1. HfZr2Rh3 in P-3m1, no. 164: DFT-r2SCAN theoretical density 10.58 g/cm^3, decomposition energy ΔE_d (compound minus competing phases) 92 meV atom⁻¹, atomisation energy per atom 6.50 eV/atom, DOS(E_F) 0.91 per eV per atom
2. Cr2AlC MAX phase in P63/mmc: DFT-PBEsol theoretical density 5.51 g/cm^3, decomposition energy ΔE_d (compound minus competing phases) -48 meV atom⁻¹, DOS(E_F) 0.73 per eV per atom [observed: density 5.24 g/cm³ (theoretical (X-ray) density)]
3. As2Se5 in P2_1/c, no. 14: DFT-r2SCAN theoretical density 4.15 g/cm^3, decomposition energy ΔE_d (compound minus competing phases) 41 meV atom⁻¹, atomisation energy per atom 2.69 eV/atom [observed: As2Se5 (amorphous, glass): density 4.53 g/cm³]
4. Hf4Ni3P8 in P-4m2, no. 115: DFT-r2SCAN theoretical density 8.53 g/cm^3, decomposition energy ΔE_d (compound minus competing phases) 34 meV atom⁻¹, atomisation energy per atom 5.40 eV/atom, DOS(E_F) 0.28 per eV per atom
5. GaAlO3 in R32: DFT-r2SCAN theoretical density 5.30 g/cm^3, decomposition energy ΔE_d (compound minus competing phases) 20 meV atom⁻¹, atomisation energy per atom 5.67 eV/atom
6. K3FeO3 in C2/m, no. 12: r²SCAN+U theoretical density 2.94 g/cm^3, decomposition energy ΔE_d (compound minus competing phases) 10 meV atom⁻¹
7. rock-salt YS: DFT-r2SCAN theoretical density 4.76 g/cm^3, decomposition energy ΔE_d (compound minus competing phases) -27 meV atom⁻¹, DOS(E_F) 0.45 per eV per atom [observed: density 4.92 g/cm³ (cubic)]
8. ZnInGaO4 in R3m: DFT-r2SCAN theoretical density 6.40 g/cm^3, decomposition energy ΔE_d (compound minus competing phases) 22 meV atom⁻¹, atomisation energy per atom 4.46 eV/atom [observed: ZnInGaO4 (amorphous): density 5.9 g/cm³ (film, X-ray reflectivity)]
9. NaNbO2 in P6_3/mmc, no. 194: DFT-r2SCAN theoretical density 5.64 g/cm^3, decomposition energy ΔE_d (compound minus competing phases) -88 meV atom⁻¹, atomisation energy per atom 5.76 eV/atom
10. triclinic CuWO4: DFT-r2SCAN theoretical density 7.74 g/cm^3, decomposition energy ΔE_d (compound minus competing phases) 4 meV atom⁻¹, atomisation energy per atom 5.67 eV/atom [observed: density 7.5 g/cm³ (298 K)]
11. Ruddlesden-Popper K3Co2F7: DFT-r2SCAN theoretical density 3.52 g/cm^3, decomposition energy ΔE_d (compound minus competing phases) -1 meV atom⁻¹, atomisation energy per atom 4.19 eV/atom
12. TiVP in Pnma, no. 62: r²SCAN+rVV10 theoretical density 5.37 g/cm^3, decomposition energy ΔE_d (compound minus competing phases) -153 meV atom⁻¹, atomisation energy per atom 5.67 eV/atom, DOS(E_F) 0.43 per eV per atom